Within DFT-r2SCAN, W on Si's site paired with one Si vacancy in WSi2 in I4/mmm (remark: this method missed its lab check on diffusion in compounds; a lower path may exist; uses lower magnetic states in which it wasn't relaxed) is found to have a migration barrier (along c) of 3.47 eV.
diffusion of the pair of substitutional P and a vacancy on Ni sites along the Σ7 (321)[-111] symmetric tilt grain boundary in CsCl-type NiAl was studied in DFT-r2SCAN (remark: not checked against measurements), where its migration barrier (along [-111]) equals 1.90 eV and its migration barrier (along [1-45]) equals 1.90 eV.